Calculated properties

At the HSE06 level, a Ge dangling bond (backed by three O) with added F near the interface of nitrided GeO2 on Ge(001) (a-GeO2 side of interface 1, d = 5.1 Å) (remark: one site in one model; the site was built around H, so may be tight; a lower structure may be missing; not checked against measurements) shows a binding energy (positive if bound) relative to interstitial F 5.2 Å into the amorphous GeO2 (Fermi level at the CBM of Ge) of 0.89 eV.